First-principles data

PBEsol ΔSCF on r²SCAN+rVV10 geometries gives an O atom (in OH; bonded to H, and to Ga and In of the surface) of reacted H2O (split into OH (on Ga and In) and H (on O)) on clean a-InGaZnO4 slab (coverage 0.86 per nm²) (remark: not checked against measurements; one small patch, and a learned potential made the glass; other products may be lower) an O 1s chemical shift referenced to the oxygen atom bonded to 2 H in the free H2O molecule of -1.57 eV.

ωB97M-V//ωB97X-D3(BJ) predicts that gaseous Co(O)H2 (name: dihydridooxocobalt) (remark: not checked against measurements; a species has a lower, rearranged form; the neutral has a lower form) has a VIE of 9.80 eV.

scalar-relativistic CCSD(T) gives the V–Os pair (neutral atoms, isolated) (lowest electronic state found, relative to the separate atoms) (remark: not checked against measurements; lacks spin-orbit coupling, which matters here) a pair interaction energy at an interatomic distance of 1 Å of 125.7 eV, a pair interaction energy at an interatomic distance of 1.1 Å of 72.34 eV, a pair interaction energy at an interatomic distance of 1.2 Å of 40.22 eV, a pair interaction energy at an interatomic distance of 1.3 Å of 20.70 eV, a pair interaction energy at an interatomic distance of 1.4 Å of 9.153 eV and a pair interaction energy at an interatomic distance of 1.5 Å of 2.597 eV.

DD-PBE0 on HSE06 geometries gives the complex formed by As substituting for Si and B substituting for Si (As_Si–B_Si) in low quartz (SiO2) (charge +1, spin 1/2, about C1 symmetry, nucleus: B with 4 O at 1.38 to 1.51 Å, part of the defect, 1.49 Å from the atom with the most spin) (remark: HSE06, which gave the structure, may spread the hole too far) an a_iso(¹¹B) of -24.9 MHz, a dipolar hyperfine coupling T of ¹¹B (A∥ = a_iso + 2T) of -2.60 MHz, an e²qQ/h for ¹¹B of -1.25 MHz and an atomic spin population (Voronoi partitioning) of -0.022 electrons.

HSE06 predicts that an O vacancy near the interface of monoclinic ZrO2 with its (001) face on amorphous SiO2 (1.5 Å into the monoclinic ZrO2 from interface 1, at a site bonded to 3 Zr) (remark: one site in one model) has an integrated spin density in charge state +2 of 0.00 μ_B and a minimum zirconium–zirconium separation across the vacancy in the +2 charge state of 3.72 Å.

optB88-vdW//rev-vdW-DF2 gives the elementary step CH3CC* → CH2CC* + H* on the N-terminated (10-11) surface of ε-phase TaN (remark: the same calculation in rev-vdW-DF2 missed its lab check) a forward activation barrier from the adsorbed reactant of 0.53 eV.

r²SCAN gives F at an interstitial site in amorphous Ga-Zn oxide (Ga:Zn = 2:1 at. ratio) (charge -1, as a fluoride ion, with F bonded to Ga at 1.87 Å) (remark: a learned potential made the glass) a harmonic wavenumber of the highest localised defect vibration (host immobilised) of 438 1/cm and a net charge on that F (Bader partitioning) of -0.80 e.

ωB97M-V//ωB97X-D3(BJ) gives the product complex of the gas-phase protolysis Ta((CH3)3CN)(N(CH3)2)3 + HCl → Ta((CH3)3CN)(N(CH3)2)2Cl + HN(CH3)2 (singlet) (remark: not checked against measurements) a ΔH(298 K) relative to separated reactants of -156.0 kJ mol⁻¹.

HISS + one-dimensional multiphonon theory with HSE06 coupling gives Fe substituting for Hf (Fe_Hf) in m-HfO2 (net spin 4 μB at charge 0 and 5 μB at charge -1) (remark: the spin is unsure; the host also self-traps holes; near or past the s-wave limit, so it only shows fast capture; such values missed their lab check badly, and real capture can be far faster) a hole trapping cross-section at 300 K, direct multiphonon mechanism, trap charge -1 before capture of 4.6e-14 cm².

r²SCAN+rVV10 gives single Re atom on freestanding pristine monolayer InSe (at the transition state for passing through) an atom-to-midplane distance of the sheet of 4.56 Å, a Bader partial charge of rhenium of 0.39 e, a nearest-neighbour Re–Se distance of 2.75 Å and a distortion energy of the sheet of 0.11 eV.

ωB97M-V//r²SCAN+rVV10 with a CCSD(T) cluster correction predicts that the reaction GeH4(g) + H* → GeH3* + H2(g) (exchange with a surface group; the molecule's Ge atom gives one of its own H atoms to the leaving group, and takes the surface's) at a surface Si atom on H-passivated Si(001)-(2×1) with −1.5% biaxial in-plane strain (2.29 nm² cell) (remark: not checked against measurements) has an adsorption energy before reaction (negative if bound) of -0.24 eV, an overall reaction energy, from separated reactants to separated products of -0.30 eV, an E_rxn with the gaseous product still adsorbed, relative to the separated reactants of -0.33 eV and an E_des of the gaseous product of 0.03 eV.

DD-RSH-CAM predicts that Hf substituting for Al (Hf_Al) in Al7BN8 (#8) (an ordered alloy, on the 4b site with 4 N neighbours at a mean 1.90 Å) (remark: a lower state may be missing; this method missed its lab check on levels) has a ZPL position for hole capture by a center of charge 0 of 4.32 eV, an E_rel (h⁺ capture at q = 0) of 1.08 eV, a mean phonon energy ħω for hole capture at q = 0 of 84 meV, a lower bound on the electron–phonon coupling strength (Huang–Rhys S) for hole capture at defect charge 0 of 12.9, a classical NMP hole-capture barrier (initial charge state 0) of 2.42 eV and a photoluminescence peak energy for radiative recombination of a valence-band hole with the defect in charge state 0 of 3.24 eV.

transition-state theory on optB88-vdW//r²SCAN+rVV10 predicts that the reaction [C5H7O2]* + MoCl5 → Cl* + [C5H7O2]MoCl4* at a full inhibitor layer of acetylacetone (enol) (bound by Hacac → C5H7O2* + ½ H2; 2.5 per nm²) on pristine Ru(0001) (1.57 nm² cell, gas at 10 Pa) (remark: not checked against measurements; from a constrained structure, not a true saddle; the adsorbed precursor is ionized, so this holds only at about one per cell; the product can fall back, so it assumes a further step that takes 1 s; the top may be a constrained point on the way into the layer; with estimated vibrations) has a log10(net TOF / s⁻¹) at 250 °C, without competing reactions of 2.8, a log10(net TOF / s⁻¹) at 400 °C, without competing reactions of 1.3 and a log10(net TOF / s⁻¹) at 550 °C, without competing reactions of -1.4.

transition-state theory on optB88-vdW//r²SCAN+rVV10 predicts that the reaction N-H* + MoF6 → N-MoF5* + HF at a full inhibitor layer of acetic acid (bound by AcOH + NH2* → C2H3O2* + NH3; 4.3 per nm²) on amorphous Si3N4 with 4.3 NH2 and 4.3 NH per nm² (1.16 nm² cell, gas at 10 Pa) (remark: not checked against measurements; its edge-sharing tetrahedra may be unusually reactive; one patch of a glass that a learned potential made; the slab has a lower form; with estimated vibrations) has an Arrhenius activation energy at 400 °C, relative to the adsorbed state of 1.14 eV, a log10 k_fwd (k_fwd in s⁻¹, adsorbed reactant) at 400 °C of 2.7, a log10(k_rev/s⁻¹) at 400 °C of 2.5, an Ea for desorption of the gaseous product (Arrhenius, 400 °C) of 0.39 eV, a lg(k_des/s⁻¹) for gaseous product desorption, T = 400 °C of 12.6 and a log10 of the reactive sticking coefficient at 400 °C of -8.5.

LDA gives antipolar orthorhombic (Pbca) ZrO2 with Sn on 6.25% of the cation sites and uncompensated vacancies on 3.12% of the O sites (stress-free, one quasi-random Zr30Sn2O62 cell) (remark: not checked against measurements) a shortest pseudocubic lattice parameter of 4.966 Å, an intermediate pseudocubic lattice parameter of 5.056 Å and a longest pseudocubic axis of 5.218 Å.

r²SCAN+rVV10 gives the reaction MoCl5 → MoCl4* + Cl* (dissociative adsorption) on TiN(100) surface, no adsorbates or surface termination groups (1.16 nm² cell) (remark: this method missed its lab check on barriers; its electronic state is in doubt) an activation barrier from the adsorbed state of 0.94 eV, a saddle-point energy relative to the separated reactants of -5.63 eV and a reverse activation barrier Ea(rev) of 1.16 eV.